Calculated properties

Formula & Case & Method & Remark & Result \\
\hline
solid Cu(C10H12NO)2 (C10H12NO has SMILES CC(C)N=c1cccccc1[O-]) & crystal of discrete molecules, P41212, 4 f.u. per primitive cell & r²SCAN-D4//rev-vdW-DF2 & the same calculation in rev-vdW-DF2 missed its lab check on differences between like compounds; melting and decomposition are ignored; this method overstates metal-organics' vapor pressures, on average over tenfold & log10 of the vapor pressure in Pa at 25 °C -6.7; log10 of the vapor pressure in Pa at 150 °C 0.6; log10 of the vapor pressure in Pa at 200 °C 2.4; log10 of the vapor pressure in Pa at 250 °C 3.9; sublimation temperature at 1 Torr vapor pressure 464 K \\
solid Bi(C3HF6O)3(py)2 (C3HF6O has SMILES [O-]C(C(F)(F)F)C(F)(F)F) & crystal of discrete molecules, P32, 3 f.u. per primitive cell & rev-vdW-DF2 & this method missed its lab check on differences between like compounds; melting and decomposition are ignored; this method overstates metal-organics' vapor pressures, on average over tenfold; a very soft mode may overstate the entropy and pressure; this functional's sublimation energies depend on the pseudopotentials & log10 of the vapor pressure in Pa at 25 °C -6.5; log10 of the vapor pressure in Pa at 125 °C 0.2; log10 of the vapor pressure in Pa at 175 °C 2.5; log10 of the vapor pressure in Pa at 225 °C 4.2; sublimation temperature at 1 Torr vapor pressure 440 K \\
Os3(CO)10ClH(s) & molecular crystal, space group P-1, Z = 2 in the primitive cell & rev-vdW-DF2 & this method missed its lab check on differences between like compounds; melting and decomposition are ignored; this method overstates metal-organics' vapor pressures, on average over tenfold; this functional's sublimation energies depend on the pseudopotentials & log10 of the vapor pressure in Pa at 0 °C -0.8; log10 of the vapor pressure in Pa at 25 °C 0.8; log10 of the vapor pressure in Pa at 50 °C 2.1; log10 of the vapor pressure in Pa at 100 °C 4.2; sublimation temperature at 1 Torr vapor pressure 324 K \\
solid Ca(C14H23)2(thf) (C14H23 has SMILES CC(C)c1cc(C(C)C)c(C(C)C)[cH-]1) & molecular solid in C2/c, primitive cell of 2 formula units, assumed to pack like the corresponding strontium compound & r²SCAN-D4//rev-vdW-DF2 & the same calculation in rev-vdW-DF2 missed its lab check on differences between like compounds; melting and decomposition are ignored; this method overstates metal-organics' vapor pressures, on average over tenfold & log10 of the vapor pressure in Pa at 25 °C -6.9; log10 of the vapor pressure in Pa at 200 °C 2.7; log10 of the vapor pressure in Pa at 250 °C 4.2; log10 of the vapor pressure in Pa at 300 °C 5.4; sublimation temperature at 1 Torr vapor pressure 458 K \\